Computed values

We ran HSE on the (001) surface of BaSrLaBiO6 (P-1) (outermost layer O, subsurface BaSr, O and 2 O, from the bulk band edges) and found that its IP is 5.10 eV. When the (110) surface of ZnInON (Pmc21) (outermost layer ZnInON, subsurface ZnInON, from the bulk band edges) is calculated with r²SCAN, the IP is 5.60 eV. When the (001) surface of LiSrN (P42/mmc) (outermost layer half a plane of LiN, subsurface Sr, from the bulk band edges) is calculated with r²SCAN, the IP is 2.12 eV. We ran HSE on the (100) surface of ScV3O9 (C2/c) (outermost layer half a plane of Sc, subsurface O, from the bulk band edges) and found that its IP is 9.09 eV. We ran r²SCAN on the (001) surface of graţianite (Bi2MnS4) (outermost layer S, subsurface Bi, from the bulk band edges) and found that its IP is 4.82 eV. We ran r2SCAN+U on the (0001) surface of Al4V2O9 (P-3c1) (outermost layer V, subsurface 3 O, from the bulk band edges) and found that its IP is 4.08 eV. We ran HSE on the (102) surface of barium nitridoborate (P212121) (outermost layer half a plane of N, subsurface half a plane of Ba, half a plane of N and N, from the bulk band edges) and found that its IP is 4.00 eV. We ran HSE on the (001) surface of magnesium germanium diphosphide (I-42d) (outermost layer half a plane of P, subsurface MgGe, from the bulk band edges) and found that its IP is 5.90 eV. When the (001) surface of Y2Zr8O19 (P-4m2) (outermost layer O, subsurface Zr, O and O, from the bulk band edges) is calculated with r²SCAN, the IP is 7.62 eV. When the (110) surface of orthorhombic lanthanum dititanate (Cmc21) (outermost layer O, subsurface Ti and O, from the bulk band edges) is calculated with r²SCAN, the IP is 6.18 eV. When the (110) surface of CuGaSeS (I212121) (ending in CuGaSe2 over CuGaS2, from the bulk band edges) is calculated with r²SCAN, the IP is 5.17 eV. When the (101) surface of HfTi2Ni4Sb4 (I-42m) (outermost layer Sb, subsurface Ni, from the bulk band edges) is calculated with HSE, the IP is 5.02 eV.